Simulation summary

Task: estimate the GGA-PBEsol result for the (5 5 -1) surface of cubic NiAl (space group Pm-3m, cubic) (unreconstructed, vicinal to (110), lowest-energy edge termination in PBEsol at midway chemical potentials, whose least coordinated atom is Al with 7 neighbours, with 0.5 more Al atoms per period than the crystal and its terraces would have) (remark: not checked against measurements).
Answer: electron work function 4.69 eV

Task: estimate the a collision-limit estimate on r²SCAN-D4//PBE0-D3(BJ) result for the gas-phase reaction S(NEt2)2 → S(NEt2) + NEt2 (remark: not checked against measurements).
Answer: log10 of the upper limit to the high-pressure-limit rate constant (s⁻¹) at 200 °C 2.2, log10 of the upper limit to the high-pressure-limit rate constant (s⁻¹) at 300 °C 5.4 and log10 of the upper limit to the high-pressure-limit rate constant (s⁻¹) at 400 °C 7.6

Task: estimate the HSE06 hybrid DFT result for Cr_Ga in CuAu-ordered Ga0.5Al0.5As (space group P-4m2, tetragonal) (an ordered alloy) (remark: this method missed its lab check on levels).
Answer: ZPL (e⁻ capture at q = 0) 1.05 eV, reorganization energy for electron capture by the q = 0 defect 0.15 eV, avg. phonon energy (e⁻ capture at q = 0) 30 meV, lower bound on the HR factor for electron capture at charge 0 5.2, configuration-coordinate crossing-point barrier for electron capture by the 0 charge state 1.30 eV and emission peak energy for radiative electron capture in charge state 0 0.90 eV

Task: estimate the rev-vdW-DF2 on r²SCAN+rVV10 geometries result for the reaction Si-N + H2O → Si-OH + H-N of one molecule with one Si-N bond in hydrogenated amorphous silicon carbonitride (SiCN:H) with 21% H (modelled as Si46N32C26H28) (at one 1.79 Å bond picked as typical, with the attacked Si bonded to 4 N, and the leaving N to 3 Si at angles of 115° and 124° to the bond) (remark: the same calculation in r2SCAN+rVV10 missed its lab check on reaction energies; the glass is a bond-switching model; this glass's gap and easiest reactions may be those of defects).
Answer: energy of the product minus that of the free molecule plus the empty glass 1.52 eV

Task: estimate the r²SCAN+rVV10 result for perovskite SrTiO3:La,Al (1 La_Sr + 1 Al_Ti per 4 f.u.) (lowest arrangement found, (001) film at +3% biaxial strain, space group P1) (remark: not checked against measurements; for one orientation of the dopants).
Answer: average Al bond length 1.945 angstrom, minimum bond length around Al 1.885 angstrom, effective co-ordination number of aluminum 5.8, greatest distance of any Al atom from its ideal site 0.06 angstrom and greatest distance of any O atom from its ideal site 0.24 angstrom

Task: estimate the transition-state theory on r²SCAN+rVV10 result for one NH3 molecule in OSG (SiCOH) with one methyl group per Si atom (modeled as Si22C22O33H66) (at one cell's bottleneck, centred 2.1 Å from the nearest atom of the undisturbed glass, closest contact H to H 2.14 Å) (remark: not checked against measurements; the glass is a bond-switching model; the gas only turns or shifts at the saddle; one of the path's saddles is unconfirmed, so the barrier may be too low; a lower path may be missing; uncertain by an order of magnitude or more; a real film may be far more permeable).
Answer: log10 permeability coefficient (mol m⁻¹ s⁻¹ Pa⁻¹) for that cell at 25 °C, dilute gas -15.5, log10 permeability coefficient (mol m⁻¹ s⁻¹ Pa⁻¹) for that cell at 200 °C, dilute gas -15.3 and log10 permeability coefficient (mol m⁻¹ s⁻¹ Pa⁻¹) for that cell at 400 °C, dilute gas -15.1

Task: estimate the rev-vdW-DF2//r²SCAN+rVV10 result for the removal of one surface atom as PtBr2(g) on bare Pt(111) following bromine adsorption, 5.0 × 10¹⁴ cm⁻² Br added (0.80 nm² cell) (remark: not checked against measurements; an upper bound).
Answer: ΔE_removal at the most favorable site found, with any ligands drawn from the surface 4.82 eV

Task: estimate the r²SCAN+rVV10 result for halite-type GaN with scandium replacing 25% of the host cations (stress-free, one quasi-random Ga36Sc12N48 cell).
Answer: unit-cell dimension a 4.289 angstrom

Task: estimate the HSE06 hybrid DFT result for B_i in AlN (charge +3) (remark: from a small supercell, whose images affect the defect strongly).
Answer: on-site force constant of B along the softest direction 16.5 eV/Å², B self-force constant in the principal direction of intermediate stiffness 35.5 eV/Å² and B self-force constant along the stiffest principal axis 35.6 eV/Å²

Q: What does GGA-PBEsol give for the band of the Si-H stretch of SiH2 bonded to two Ge (4 modes per cell) at the reacting site before the step H* + H* → H2(g) (with both atoms from the first of two neighbouring top atoms that aren't dimerised (SiH-H and SiH-H); each site atom also has an outer H) on H-covered Ge(001)-2×1, with its top layer of Si (2.6 nm² cell) (remark: not checked against measurements; rough, from few k-points)?
A: The IR band intensity per simulation cell (sum over both field directions parallel to the surface) is 410 km/mol.

Q: What does r2SCAN meta-GGA give for MoSi2 (space group I4/mmm) (C11b structure, in shear on (011) along [100], other stresses relaxed) (remark: not checked against measurements; in r2SCAN an instability sets in before the peak)?
A: The engineering shear strain at peak shear stress is 17.5 %.

Q: What does RPBE give for a regular Al-O bond near the interface of Al2O3 on Ga-terminated GaAs(001) (1.2 Å into the amorphous Al2O3 from interface 1, the upper cation-terminated (001) face of GaAs against Al2O3, total charge 0, reaction: Al-O + H2O → Al-OH + H-O) (remark: one path at one site in one model; not checked against measurements)?
A: The forward energy barrier is 0.99 eV, the reverse energy barrier is 0.09 eV and the reaction energy is 0.89 eV.